Computed values

| Formula | Space group | Theory | Result |
|---|---|---|---|
| tetragonal Pd6ZnAl | P4/mmm, No. 123 | r2SCAN meta-GGA | per-atom electron population of the occupied Pd(4d) states 9.4; mean energy of the filled palladium 4d states measured from the Fermi level -2.73 eV; per-atom electron population of the occupied Zn(3d) states 10; mean energy of the filled zinc 3d states measured from the Fermi level -6.93 eV; per-atom electron population of the occupied Al(3p) states 2.0; mean energy of the filled aluminum 3p states measured from the Fermi level -3.86 eV |
| monoclinic La3In4Al2 | C2/m, No. 12 | r2SCAN meta-GGA | per-atom electron population of the occupied In(5p) states 2.1; mean energy of the filled indium 5p states measured from the Fermi level -2.33 eV; per-atom electron population of the occupied Al(3p) states 2.0; mean energy of the filled aluminum 3p states measured from the Fermi level -2.50 eV |
| hexagonal Sc3Ag3Au2 | P-62m, No. 189 | r2SCAN meta-GGA | per-atom electron population of the occupied Sc(3d) states 1.9; mean energy of the filled scandium 3d states measured from the Fermi level -2.21 eV; per-atom electron population of the occupied Ag(4d) states 9.8; mean energy of the filled silver 4d states measured from the Fermi level -4.87 eV; per-atom electron population of the occupied Au(5d) states 9.5; mean energy of the filled gold 5d states measured from the Fermi level -5.51 eV |
| rhombohedral CsGeCl3 | R3m | r²SCAN+rVV10 | per-atom electron population of the occupied Cs(5p) states 6.0; centroid of the occupied Cs 5p PDOS (E_VBM = 0) -8.47 eV; per-atom electron population of the occupied Ge(4s) states 1.9; centroid of the occupied Ge 4s PDOS (E_VBM = 0) -6.63 eV; per-atom electron population of the occupied Ge(4p) states 1.7; per-atom electron population of the occupied Cl(3p) states 5.5 |
| orthorhombic CeMgRuRh | Pmmm, No. 47 | r2SCAN meta-GGA | per-atom electron population of the occupied Rh(4d) states 8.5; mean energy of the filled rhodium 4d states measured from the Fermi level -2.34 eV |
| orthorhombic LiYHfS4 | Imma, No. 74 | r2SCAN meta-GGA | per-atom electron population of the occupied Y(4d) states 1.7; per-atom electron population of the occupied Hf(5d) states 2.5; per-atom electron population of the occupied S(3p) states 4.8; centroid of the occupied S 3p PDOS (E_VBM = 0) -1.97 eV |
| orthorhombic Ti8CoAl2 | Immm, No. 71 | r2SCAN meta-GGA | per-atom electron population of the occupied Ti(3d) states 2.9; mean energy of the filled titanium 3d states measured from the Fermi level -1.46 eV; per-atom electron population of the occupied Co(3d) states 7.8; mean energy of the filled cobalt 3d states measured from the Fermi level -2.64 eV; per-atom electron population of the occupied Al(3p) states 2.7; mean energy of the filled aluminum 3p states measured from the Fermi level -2.40 eV |
| tetragonal Ca3YSn12 | P4/mmm, No. 123 | r2SCAN meta-GGA | per-atom electron population of the occupied Y(4d) states 2.2; mean energy of the filled yttrium 4d states measured from the Fermi level -2.88 eV; per-atom electron population of the occupied Sn(5s) states 1.6; mean energy of the filled tin 5s states measured from the Fermi level -7.00 eV; per-atom electron population of the occupied Sn(5p) states 2.7; mean energy of the filled tin 5p states measured from the Fermi level -3.03 eV |
| triclinic CAS2 | P-1, No. 2 | r2SCAN meta-GGA | per-atom electron population of the occupied Al(3p) states 0.7; centroid of the occupied Al 3p PDOS (E_VBM = 0) -3.18 eV; per-atom electron population of the occupied Si(3p) states 0.9; centroid of the occupied Si 3p PDOS (E_VBM = 0) -4.11 eV; per-atom electron population of the occupied O(2p) states 5.2; centroid of the occupied O 2p PDOS (E_VBM = 0) -2.32 eV |
| monoclinic Tl2Hg2PaI6 | C2/m, No. 12 | r²SCAN+rVV10 | per-atom electron population of the occupied Pa(5f) states 1.8; centroid of the occupied Pa 5f PDOS (E_VBM = 0) -0.87 eV; per-atom electron population of the occupied I(5p) states 5.2; centroid of the occupied I 5p PDOS (E_VBM = 0) -2.76 eV |
| C4H20FO4P | I41/a | r²SCAN+rVV10 | per-atom electron population of the occupied O(2p) states 5.1; centroid of the occupied O 2p PDOS (E_VBM = 0) -2.20 eV; per-atom electron population of the occupied F(2p) states 5.7; centroid of the occupied F 2p PDOS (E_VBM = 0) -1.01 eV |
| monoclinic sodium metastannate | C2/c, No. 15 | r2SCAN meta-GGA | per-atom electron population of the occupied Sn(5s) states 0.7; centroid of the occupied Sn 5s PDOS (E_VBM = 0) -5.34 eV; per-atom electron population of the occupied Sn(5p) states 0.9; centroid of the occupied Sn 5p PDOS (E_VBM = 0) -2.82 eV; per-atom electron population of the occupied O(2p) states 5.1; centroid of the occupied O 2p PDOS (E_VBM = 0) -1.24 eV |